According to r2SCAN meta-GGA, YIr2In7 (I4/mmm) has a ΔHf of -0.41 eV/atom.
At the r2SCAN+rVV10 level, Mg(NH3)(H5BN)2 (P21/c) shows a ΔHf of -0.42 eV/atom.